Computed values

Co2Fe5 in C2/m, monoclinic was studied in r2SCAN meta-GGA, where its DOS at EF equals 0.38 per eV per atom.